According to dielectric-dependent PBE0, amorphous Ti0.9P0.1O2.05 on GaN (remark: a learned potential made the glass) has a computed insulator band gap of 5.111 eV.

At the dielectric-dependent PBE0 level, a Ta₀.₆Al₀.₄O₂.₁ gate dielectric on GaN (remark: a learned potential made the glass) shows a computed insulator band gap of 6.368 eV.